Calculated properties

compound & method & remark & log10 of the rate constant of the forward reaction in s⁻¹ at 200 °C & log10 of the rate constant of the forward reaction in s⁻¹ at 300 °C & log10 of the rate constant of the forward reaction in s⁻¹ at 400 °C & lg(k$_{rev}$/s⁻¹) at 300 °C, site-normalised, unit coverages \\
\hline
the reaction CHC* → C2* + H* on Rh(100) & harmonic transition-state theory on optB88-vdW//rev-vdW-DF2 & the same calculation in rev-vdW-DF2 missed its lab check on barriers & -1.4 & 1.1 & 3.0 & 6.8 \\